Simulation summary

Crystal & System & Theory & Remark & Result \\
\hline
hafnium substituting for indium together with added hydrogen near the amorphous HfO$_2$/amorphous In$_3$GaZn$_2$O$_8$ interface & 3.1 Å into the amorphous In3GaZn2O8 from interface 1 & DFT (r2SCAN) & one site in one model; not checked against measurements & energy required to remove the H atom to a free atom, with the Fermi level at the VBM of amorphous In$_3$GaZn$_2$O$_8$ 3.87 eV; binding energy E$_b$ referenced to an isolated H atom, positive for a bound state, for the Fermi level at the middle of the amorphous In$_3$GaZn$_2$O$_8$ band gap 3.27 eV; energy gain on capture of a free H atom (positive if bound), Fermi level at the a-In$_3$GaZn$_2$O$_8$ conduction band minimum 2.68 eV \\
wurtzite AlN with La on 8.33% of the cation sites, with the dopants filling whole columns along c & stress-free, Al44La4N48 cell & DFT (r2SCAN) & - & √(C$_{33}$^D/ρ) 10.32 km/s \\